Simulation summary

low-density a-InGaZnO₄ model with ρ = 5.53 g·cm⁻³, O atom (bonded to 1 In, 2 Ga and 1 Zn; 3.71 Å from the defect) at interstitial H (charge -1; as a hydroxyl; nearest metals In at 2.6 Å, In at 2.7 Å, In at 2.9 Å, Ga at 3.1 Å and In at 3.3 Å) | LAK on r²SCAN geometries (remark: such values missed their lab check; a learned potential made the glass; metals trap two of the electrons, and in HSE06 such forms are almost never as stable as charge +1) | NQCC C_Q for ¹⁷O: -2.87 MHz
product complex of the gas-phase protolysis Al(CH3CH(CH3)O)(CH3)2 + HCOOH → Al(HCOO)(CH3)2 + CH3CH(CH3)OH, S = 0 | ωB97X-D3(BJ) | entropy relative to the separated reactants at 298 K and 1 bar: -195.2 J/(mol K) | net charge of the first reactant fragment from Hirshfeld population analysis: 0.11 e
a-InGaZnO (In:Ga:Zn = 2:1:2), mean spectrum of 8 random O atoms, quenched structure 4, no defects, broadening of 1 eV, energy axis shifted so the ZnO peak matches experiment | LAK with a full core hole on r²SCAN geometries (remark: not checked against measurements; a learned potential made the glass) | O K-edge XANES peak height (absolute cross section, peak 1 of 2): 0.97 Mb | O K-edge absorption cross section at the 2nd of 2 peaks: 0.74 Mb
AlCl₃ adsorbed on TiN(111) with a full monolayer of NH at the next N lattice sites, not dissociated, surface concentration 1.08E14 cm-2 | r²SCAN+rVV10 (remark: an idealized termination; a bond of the surface opens) | Bader net charge on the adsorbed molecule or its fragments: 0.02 e | work function change upon adsorption: 2.45 eV
gaseous chloromethane (CH3Cl), C atom (bonded to 3 H and Cl), isolated molecule | r²SCAN on r²SCAN+rVV10 geometries | Bader charge on C in the ground state: 0.15 e | Bader charge on core-ionised C, counting the hole's positive charge: -0.89 e
amorphous Al₂O₃ with one added Cd atom, charge +1 e, most stable site in each amorphous cell, cell-averaged | r2SCAN (remark: a learned potential made the glass) | QTAIM charge of Cd: 0.77 e | total spin moment M_tot: 1 μB
180° domain wall on the (21-30) plane in wurtzite Ga₀.₆₃₀Sc₀.₃₇₀N, IDB*-type boundary kinked every 2½ cells, advancing by displacement of its kinks, a single 216-site random arrangement | r²SCAN+rVV10 | a-axis lattice parameter (single domain): 3.313 angstrom | c-axis lattice parameter (single domain): 5.192 angstrom
unsupported 16-cation-layer (110) slab cleaved from ferroelectric o-ZrO₂ (Pca21), polar c axis, bare surfaces | r²SCAN+rVV10 (remark: not checked against measurements) | layer-averaged cation Bader charge (cation layer 7 from the surface, mean of top and bottom): 2.68 e | layer-averaged cation Bader charge (cation layer 8 from the surface, mean of top and bottom): 2.68 e
hcp Ru(0001) / 7.3 Cl atoms per nm² / CsCl-type NiAl(110) junction, listed bottom to top, 13:7 surface-cell match, strain ≤ 1.1%, close-packed rows parallel | PBEsol + Landauer transport (remark: the same calculation in r2SCAN missed its lab check on sharp joins of pure metals; an idealized interface; a lower structure may exist) | resistance-area product: 2.37 fΩ m² | mean electron reflection probability for incidence from the lower Ru: 81.1 % | average reflection probability of electrons arriving from the overlying NiAl: 69.3 % | Landauer conductance divided by cross-sectional area: 0.3175 ×10¹⁵ S/m²
amorphous indium gallium oxide with an atomic In:Ga ratio of 1:2, O atom (bonded to 2 In and 1 Ga; 1.99 Å from the defect) at an O vacancy (charge +2; the missing O was bonded to 4 In; nearest metals In at 2.0 Å, In at 2.2 Å, In at 2.5 Å, Ga at 3.2 Å and In at 3.5 Å) | r2SCAN (remark: such values missed their lab check; a learned potential made the glass; includes a lasting rearrangement of the glass) | NQCC C_Q for ¹⁷O: 4.76 MHz | EFG tensor asymmetry: 0.24
polar orthorhombic (Pca21) Hf0.5Zr0.5O2 with Y on 6.25% of the cation sites and compensating vacancies on 1.56% of the O sites, (111) film at +3% biaxial strain, one quasi-random Hf15Zr15Y2O63 cell, uniform polarization reversal with oxygen crossing the cation planes, through Pbcm | r²SCAN+rVV10 (remark: this method missed its lab check; real films switch at far lower fields) | E_c,int from the path's maximum slope, forward direction: 18.6 MV/cm | intrinsic E_c from the steepest slope of the path (backward): 17.5 MV/cm
oxygen vacancy with incorporated nitrogen near the interface between amorphous Al₂O₃ and the amorphous In₃GaZn₂O₈ beneath it, distance from interface 2 into the amorphous Al₂O₃: 0.4 Å | HISS (remark: one site in one model; includes a wider rearrangement of the stack; not checked against measurements) | energy required to remove the N atom to a free neutral atom at fixed defect charge +1: 4.12 eV | energy required to remove the N atom to a free neutral atom at fixed defect charge 0: 4.28 eV
gaseous antimony tribromide (SbBr3), Br atom (bonded to Sb; one of 3 alike), isolated gas-phase molecule | r²SCAN ΔSCF on r²SCAN+rVV10 geometries (remark: its lab check passed, but lacked some of these elements) | Br 3d5/2 XPS binding energy on the vacuum scale with single-line experimental calibration: 75.84 eV | Br 3d5/2 core-level shift (CLS) from the line of Br bound to H in gas-phase HBr: -1.52 eV | Br 3d5/2 BE shift, initial-state part (reference: Br bonded to H in gas-phase HBr): -0.06 eV | screening term in ΔE_B(Br 3d5/2) relative to H-bound Br in HBr(g): -1.46 eV
a-InGaZnO (In:Ga:Zn = 1:1:2), Ga atom (neighbours O at 1.83, 1.85, 1.85 and 1.90 Å; nearest metal Ga at 3.02 Å), defect-free, melt-quenched sample 5 | HSE06 ΔSCF on r²SCAN geometries (remark: not checked against measurements; a learned potential made the glass) | gallium 2p core-level binding energy minus its mean value in the film without defects: 0.20 eV
Ti₄P₃ (I-43d, No. 220), relaxed using the r2SCAN functional | HSE06 | ρ₀λ figure of merit in the constant-mean-free-path approximation: 16.5 ×10⁻¹⁶ Ω m²
polar orthorhombic (Pca21) Hf0.5Zr0.5O2 with Sr on 3.12% of the cation sites and compensating vacancies on 1.56% of the O sites, stress-free, one quasi-random Zr16Hf15SrO63 cell | r²SCAN+rVV10 | crystallographic density: 8.041 g cm⁻³ | ω_eff of the polar phonons: 303 cm^-1
dehydrated a-SiO₂ surface carrying free OH groups (1.4 per nm²) alongside strained, exposed Si atoms, surface Si atom (bonded to 3 O, and to F of the adsorbate; 1.5 Å below the adsorbate-free surface's top heavy atom) beside reacted F2 (split into 2 × F (on Si)), surface coverage 0.69 nm⁻² | r²SCAN+rVV10 (remark: one small patch, and a learned potential made the glass; the surface is metastable, as it has a lower form; other products may be lower) | distance from Si to its nearest bonded O neighbour: 1.63 angstrom | maximum bond distance r_max(Si–O): 1.66 angstrom | bond length between surface Si and adsorbate F: 1.57 angstrom
solution-phase reaction CH₃C(O)OOH + Ge(SiH₃)(OSiH₃)₃ → CH₃COOH + Ge(OSiH₃)₄ (solvent: water), undissociated solutes at 1 mol L⁻¹ in pure water, no explicit solvent molecules | ωB97M-V/C-PCM//B3LYP-D4 (remark: checked against only a few measurements) | reaction free energy at 25 °C: -436.6 kJ mol⁻¹
gaseous AlCl3(PH3), name: trichloro(phosphine)aluminium | CCSD(T)//ωB97X-D3(BJ) (remark: not checked against measurements; DFT may falsely share the charge between the ion's pieces) | AIE (cation is a loosely bound fragment complex): 10.03 eV
fourth intermediate in the aqueous cleavage of the Si-N bond of SiF3-NHSiH3 (a cluster model of silicon nitride) by water (helped by ethylenediamine), 3 further explicit waters, etchant at 1 mol/L, associative path; at this point: adduct | ωB97M-V/SMD//B3LYP-D4 | Wiberg bond index of the Si–N bond to the leaving group: 0.38 | IAO charge on the central Si atom: 1.95 e | IAO atomic charge on the departing N atom: -0.94 e | WBI(Si–O, new bond): 0.91
cobalt disilicide (Fm-3m, No. 225) | RPBE on rescaled r²SCAN geometries (remark: not checked against measurements) | area-normalised bulk conductance in the ballistic limit ([110] direction, 300 K): 0.783 ×10¹⁵ S/m²
β-gallium oxide, F_O, Wyckoff letter i, multiplicity 4, first shell of 3 Ga, mean neighbour distance 1.91 Å, atoms exchanged with the pure elements | r²SCAN with HSE06 band edges (remark: not checked against measurements) | defect formation energy with E_F halfway between the VBM and CBM: -1.42 eV | thermodynamically stable charge state at E_F = E_VBM + E_g/2: 1 e
rutile-phase TiO₂ containing 2 Zn and 4 Ta in place of Ti atoms per 12 formula units, lowest arrangement found, stress-free, space group Cmm2, the ideal rutile cell's axes a ≤ b, single domain at 0 K and fixed strain | LDA (remark: the same calculation in r2SCAN+rVV10 missed its lab check; undoped rutile TiO2 comes out much too soft) | dielectric constant along b between fields of ±1 MV/cm: 71.7 | field-induced polarization along b at 1 MV/cm: 6.26 μC/cm2 | charged energy density for a b-axis field of 1 MV/cm: 3.11 J/cm³
a shorted capacitor of polar (Pca21) Hf0.5Zr0.5O2 (111) between Ru(0001) electrodes, 6 cation planes thick, ordered alloy, hcp Ru strained to fit the film, abrupt single-domain model, polarization counted from cubic fluorite, with Nb in place of all the outermost cations and 1/2 O added for each outermost cation at its top interface, at the top electrode | PBEsol on r²SCAN+rVV10 geometries (remark: the same calculation in r2SCAN+rVV10 missed its lab check; includes any change in the interface's bonding) | Δφ_Bn on switching P from pointing toward the electrode to pointing away from it: -0.30 eV
isolated Cu⁰–Cs⁰ atom pair, unrestricted formalism, lowest electronic state obtained | scalar-relativistic r²SCAN | difference between the numbers of majority- and minority-spin electrons at 0.9 Å: 0.00 | difference between the numbers of majority- and minority-spin electrons at 1 Å: 0.00 | difference between the numbers of majority- and minority-spin electrons at 1.1 Å: 0.00 | difference between the numbers of majority- and minority-spin electrons at 1.2 Å: 0.00 | difference between the numbers of majority- and minority-spin electrons at 1.3 Å: 0.00 | difference between the numbers of majority- and minority-spin electrons at 1.4 Å: 0.00
isolated Se⁰–Zr⁰ atom pair, lowest electronic state found, head-on collision, vs. center-of-mass energy | scalar-relativistic PBE0 (remark: not checked against measurements) | distance of closest approach at 1000 eV: 0.622 angstrom | distance of closest approach at 3000 eV: 0.4443 angstrom
gas-phase reaction MgH2 + NH3 → MgH(NH2) + H2 | PBE0-D3(BJ) (remark: not checked against measurements; the barrier from the reactants' complex may be much higher) | one-step enthalpic barrier at 298 K, measured from the isolated reactants: 0.6 kJ mol⁻¹ | single-step activation entropy from isolated reactants at T = 298 K, p = 1 bar: -117 J/(mol K)
short-circuited Mo(110)/Hf₀.₅Zr₀.₅O₂(001)/Mo(110) capacitor with a polar Pca2_1 film, 8 cation planes thick, ordered alloy, bcc Mo strained to fit the film, abrupt single-domain model, polarization counted from cubic fluorite, with 1/2 O removed and 1/2 N added for each outermost cation at its top interface, polarized toward the top interface | RPBE on r²SCAN+rVV10 geometries (remark: not checked against measurements) | top-interface CBO shift from the stoichiometric-interface value: -0.05 eV
the gas-phase dissociation Sn(NHMe)(NEtMe)⁻ → Sn(NEtMe) + NHMe⁻ | ωB97M-V//ωB97X-D3(BJ) (remark: not checked against measurements) | ΔE of dissociation at 0 K: 2.78 eV
glassy In₂O₃, In atom (bonded to 5 O and 1 H; to 5 O without the defect; 2.03 Å from the defect) at interstitial H (charge -1; as H on metal; nearest metals In at 1.8 Å, In at 2.0 Å, In at 2.5 Å, In at 3.3 Å and In at 3.7 Å) | r2SCAN (remark: such values missed their lab check, which had only other elements; a learned potential made the glass; usually not the lowest form at this charge) | ¹¹⁵In NMR quadrupolar coupling parameter C_Q: -156 MHz | EFG tensor asymmetry: 0.50
solution-phase reaction H₂O + SiCl(OH)₃ → HCl + Si(OH)₄ (solvent: water), undissociated solutes at 1 mol L⁻¹ in pure water, no explicit solvent molecules | DLPNO-CCSD(T)/CBS//B3LYP-D4 plus ωB97M-V/SMD solvation (remark: checked against only a few measurements) | reaction free energy at 25 °C: -10.3 kJ mol⁻¹
Si dangling bond with two Ge back bonds and one O back bond near the interface between a HfO₂/SiO₂ stack and Si₀.₇₅Ge₀.₂₅(001) strained to the Si lattice constant, 0.4 Å into the Si0.75Ge0.25 from interface 4, the lower (001) face of Si0.75Ge0.25 against SiO2, total charge 0, reaction: Si-H + H′2 → Si-H′ + HH′ | r²SCAN+rVV10 (remark: one path at one site in one model; the reactants have a lower arrangement; the same calculation in HSE06 missed its lab check) | E_rel of the initial state (ref. charge-neutral passivated site alone and free H₂): 0.41 eV